PBEsol ΔSCF on r²SCAN+rVV10 geometries predicts that a C atom (in C2H5Zn; bonded to 3 H and C) of the adsorbed product of the step O-H* + ZnEt2 → O-ZnEt* + C2H6 on GaN(0001) slab with a mixed top termination of 75% Ga–OH and 25% Ga–H2O (surface coverage 0.95 nm⁻²) (remark: not checked against measurements; the slab has an unscreened polarization field; the surface is metastable, as it has a lower form; the product may have lower forms) has a C 1s binding energy shift vs. C bonded to 3 H and C in gas-phase DEZ of -1.31 eV.
r²SCAN ΔSCF on r²SCAN+rVV10 geometries predicts that a C atom (in a molecule with no bond to the surface; bonded to 3 H and C; one of 6 alike) of intact adsorbed Ir(acac)3 on hydroxylated α-Al2O3(0001) termination with 15.3 μ-OH/nm² (surface coverage 0.73 nm⁻²) (remark: not checked against measurements) has a core-level C 1s binding-energy shift (relative to C bonded to 3 H and C in gaseous Ir(acac)3) of -0.84 eV, an initial-state part of the C 1s shift (relative to C bonded to 3 H and C in gaseous Ir(acac)3) of 0.00 eV and a final-state (screening) part of the C 1s shift (relative to C bonded to 3 H and C in gaseous Ir(acac)3) of -0.84 eV.
PBEsol ΔSCF on r²SCAN+rVV10 geometries predicts that a C atom (bonded to 2 H, C and Al; one of 2 alike) of intact adsorbed AlEt3 on clean (101) face of TiO2 in the anatase structure (surface coverage 0.86 nm⁻²) (remark: not checked against measurements; at best metastable, as a reacted form is lower) has a XPS chemical shift of C 1s with respect to C bound to 2 H, C and Al in gaseous triethylaluminium of -1.23 eV.
RPBE ΔSCF on r²SCAN+rVV10 geometries predicts that a C atom (in C7H9; bonded to 3 C, and to Ir of the surface) of the adsorbed product of the step Ru(EtCp)2 → Ru(EtCp)* + EtCp* on bare Ir(111) (coverage 0.98 per nm²) (remark: not checked against measurements; the product may have lower forms) has a core-level C 1s binding-energy shift (relative to C bonded to 3 C and Ru in gaseous Ru(EtCp)2, after adding the adsorbate-free surface's work function) of -0.17 eV.